Task: estimate the hybrid DFT (HSE06) result for Ti3VO8 (Immm).
Answer: theoretical energy gap 2.34 eV